formula, space group, system, method, result
CrTa3Zr2, R-3m, "ε_[1-100] = +2.4%, uniaxial", LAK, optical reflectivity at a wavelength of 589 nm 57.00 %; refractive index at a wavelength of 589 nm 3.600; imaginary part of the refractive index at 589 nm 3.511; refractive index at a wavelength of 193 nm 1.452; imaginary part of the refractive index at 193 nm 2.537
Al2CaO5Sr, Cm, -, HSE06+BSE, optical reflectivity at a wavelength of 589 nm 8.478 %; refractive index at a wavelength of 589 nm 1.821
NZn, F-43m, in the CoN lattice, rMS-RPBEl, optical reflectivity at a wavelength of 589 nm 92.17 %; refractive index at a wavelength of 589 nm 0.287; imaginary part of the refractive index at 589 nm 3.610; refractive index at a wavelength of 193 nm 1.852; imaginary part of the refractive index at 193 nm 0.391
CoCrF6, R-3, -, DFT-PBEsol, optical reflectivity at a wavelength of 589 nm 8.898 %; refractive index at a wavelength of 589 nm 1.317; imaginary part of the refractive index at 589 nm 0.643; refractive index at a wavelength of 193 nm 1.542; imaginary part of the refractive index at 193 nm 0.501